Simulation summary

compound & space group & case & method & result \\
\hline
tetragonal TaRuAu & I4mm & - & GGA-PBEsol & calculated E$_{g}$ 0.00 eV \\
tetragonal BaNb$_{4}$O$_{6}$ & P4/mmm & Pb substitutional on Nb (5-fold site), Pb doping level: 12.5% & PBEsol+DMFT & largest long-lived d-shell local moment in the paramagnetic state 0.172 μB; highest instantaneous on-site magnetic moment of the d electrons 1.559 μB \\